Computed values

At the PET-OMat-S (machine-learned potential) level, TaSiGe [P3_112, trigonal] shows a G_Hill of 108.7 GPa, a polycrystalline Young's modulus (Hill) of 267.6 GPa, a ΔE_mix vs. P6422 TaSi2 and P6422 TaGe2 of 30.41 meV atom⁻¹, a VRH Poisson's ratio of 0.232, a longitudinal acoustic velocity (polycrystalline average) of 5.572 km s⁻¹ and a transverse wave speed cT in a polycrystalline solid of 3.293 km s⁻¹. At the EAM (force field) level, Ni5Cu6 [C2/m, monoclinic] shows a G_Hill of 71.83 GPa, a polycrystalline Young's modulus (Hill) of 182.8 GPa, a VRH Poisson's ratio of 0.272, a longitudinal acoustic velocity (polycrystalline average) of 5.067 km s⁻¹, a transverse wave speed cT in a polycrystalline solid of 2.835 km s⁻¹ and a θD from the mean sound velocity of 417.5 K. At the PET-OMat-S (machine-learned potential) level, V3Ga2 [P4/mbm, tetragonal] shows a G_Hill of 54.41 GPa, a polycrystalline Young's modulus (Hill) of 145.9 GPa, an elastic stiffness coefficient c11 of 192.1 GPa, an elastic stiffness coefficient c12 of 180.6 GPa, an elastic stiffness coefficient c13 of 100.4 GPa and an elastic stiffness coefficient c33 of 233.3 GPa. At the EAM (force field) level, Fe2PdNi2 [P4/mbm, tetragonal] shows a G_Hill of 59.65 GPa, a polycrystalline Young's modulus (Hill) of 158.7 GPa, an elastic stiffness coefficient c11 of 222.1 GPa, an elastic stiffness coefficient c12 of 118.5 GPa, an elastic stiffness coefficient c13 of 125.8 GPa and an elastic stiffness coefficient c33 of 221.2 GPa.